{"formula": "amorphous InGaZnO4 of low density (5.24 g/cm³)", "case": "O atom (bonded to 2 Ga and 1 Zn; 2.80 Å from the defect) at an O vacancy (charge +2; the missing O was bonded to 2 In and 1 Zn; nearest metals In at 2.0 Å, In at 2.1 Å, Zn at 2.3 Å, Ga at 3.1 Å and Zn at 3.2 Å)", "xc": "r2SCAN", "remark": "such values missed their lab check; a learned potential made the glass; includes a lasting rearrangement of the glass; the sign means little, as η is near 1", "¹⁷O quadrupole coupling C_Q (eQV_zz/h) [MHz]": -2.93, "electric-field-gradient (EFG) asymmetry η": 0.96}
{"formula": "(101) surface of α-cristobalite SiO2 with a single-silanol density of 4.9 nm⁻²", "case": "ordered monolayer of the silanetriol C6H8O3Si (O-H* + R-Si(OH)3 → O-Si(OH)2R* + H2O, R = phenyl), coverage 2.45 molecules nm⁻², 1 per surface cell", "xc": "rev-vdW-DF2", "remark": "this kind of calculation missed its lab check; the silanes aren't cross-linked", "adlayer thickness from the outermost atom of the uncoated surface to that of the adsorbates, disregarding hydrogen [angstrom]": 3.6}